We ran HSE06 hybrid DFT on the (110) surface plane of cubic BiAgSr (space group No. 216) (12.5 Å film) and found that its electron affinity is 3.35 eV.